First-principles data

Task: estimate the r2SCAN+rVV10 result for the reaction Si2H6(g) → SiH3* + SiH3* (dissociative adsorption; SiH3 goes to the Ga adatom and SiH3 to the N rest atom) at an adatom and the nearest rest atom (bare Ga and bare N) on clean GaN(000$\bar{1}$) surface with gallium adatoms in a (2×2) arrangement (1.05 nm² cell) (remark: not checked against measurements).
Answer: energy change from the separated reactants to the product, at the best site located -3.60 eV

Q: What does r2SCAN+rVV10//rev-vdW-DF2 give for the reaction Hf(MeCp)N* → HfN* + (MeCp)* on Hf/N-terminated HfN(100) (remark: this method puts whole depositions too far uphill)?
A: The energy change of the surface reaction, each species adsorbed on its own is 0.64 eV.

Q: What does RPBE//r2SCAN+rVV10 give for the etch step (*Si)2(*SiH)SiF + HF(g) → (*Si)(*SiH)SiF2 + *SiH (HF breaking the Si-Si back bond; doped with P; P in place of a subsurface Si, two bonds from the site) on H-terminated Si(100)-(2×1) (one H per dimer atom) (1.18 nm² cell) (remark: not checked against measurements; a state is metallic, and so sensitive to the k-mesh; for very heavy doping, and the dopant's effect is uncertain by about 0.1 eV)?
A: The energy of reaction (infinitely separated reactants to product) is -0.17 eV.

Task: estimate the r2SCAN+rVV10//rev-vdW-DF2 result for the reaction HCOOH* → HCOO* + H* on Mo(110) precovered with 4.5 N(CH3)2 per nm² (1.12 nm² cell) (remark: not checked against measurements; the layer rearranges into a higher form than its reference, and a lower one may exist; an adsorbed state may be short-lived).
Answer: energy change of the surface reaction, each species adsorbed on its own -1.39 eV

Q: What does r2SCAN on r2SCAN+rVV10 geometries give for the reaction Si-O + H2S → Si-SH + H-O of one molecule with one Si-O bond in amorphous silicon oxycarbide with 9% C and no H (modelled as Si42C10O64) (mean over 3 typical bonds) (remark: the same calculation in r2SCAN+rVV10 missed its lab check on reaction energies; the glass is a bond-switching model)?
A: The energy change on reaction, starting from the free gas and the gas-free glass (negative when favoured) is 1.88 eV.

Q: What does rev-vdW-DF2 give for the reaction SiClN(C(CH$_{3}$)(NCH$_{3}$))(CH$_{3}$)* ⟶ SiN(C(CH$_{3}$)(NCH$_{3}$))(CH$_{3}$)* + Cl* on a ScSi(010) slab terminated by Sc and Si (cell axes ordered c < a < b) (remark: not checked against measurements)?
A: The energy change of the surface reaction, each species adsorbed on its own is -1.12 eV.

Q: What does rev-vdW-DF2 on r2SCAN+rVV10 geometries give for the reaction Hf-O + H2 → Hf-H + H-O of one molecule with one Hf-O bond in amorphous Hf2Si2O5N2 (at one 2.11 Å bond picked as typical, with the attacked Hf bonded to 4 O and 2 N, and the leaving O to 1 Si and 2 Hf at angles of 97° and 100° to the bond) (remark: the same calculation in r2SCAN+rVV10 missed its lab check on reaction energies; a learned potential made the glass; other bonds change too; the search is unsure in glasses with a metal; the search may have missed a lower form)?
A: The energy change on reaction, starting from the free gas and the gas-free glass (negative when favoured) is 2.23 eV.

Q: What does r2SCAN+rVV10//rev-vdW-DF2 give for the reaction CH3CCH2* → CH3C* + CH2* on Al/Cu-terminated θ-CuAl2(101) (remark: not checked against measurements)?
A: The energy change of the surface reaction, each species adsorbed on its own is 0.97 eV.

Task: estimate the r2SCAN on r2SCAN+rVV10 geometries result for the reaction Si-C + CH3OH → Si-OCH3 + H-C of one molecule with one Si-C bond in amorphous SiBCN with 8% H (modelled as Si28B24N54C8H10) (at one 1.77 Å bond picked for a low product, with the attacked Si bonded to 2 N and 1 C, and the leaving C to 1 B and 2 Si at angles of 110° and 117° to the bond) (remark: the same calculation in r2SCAN+rVV10 missed its lab check on reaction energies; the glass is a bond-switching model; other bonds change too; this glass's gap and easiest reactions may be those of defects; the molecule splits at another bond first; the attacked bond doesn't fully break).
Answer: energy change on reaction, starting from the free gas and the gas-free glass (negative when favoured) -2.64 eV

Q: What does rev-vdW-DF2 give for the reaction SiF2N(CH3)2* → N(CH3)2* + SiF2* on Si/Ti-terminated C54-TiSi2(131) (axes a < b < c) (remark: not checked against measurements)?
A: The energy change of the surface reaction, each species adsorbed on its own is 0.27 eV.

Task: estimate the rev-vdW-DF2 result for the Al(C$_{2}$H$_{5}$)I* → Al(C$_{2}$H$_{5}$)* + I* step on the (001) face of Al/Cu-terminated η2-CuAl, indexed with b < c < a (remark: this method puts whole depositions too far uphill).
Answer: energy change of the surface reaction, each species adsorbed on its own -0.05 eV

Task: estimate the rev-vdW-DF2 result for the decomposition of surface-bound CHCHCCHCH to surface-bound CHCHCCHC and hydrogen adatom on Ir(100) (remark: not checked against measurements).
Answer: energy change of the surface reaction, each species adsorbed on its own 0.44 eV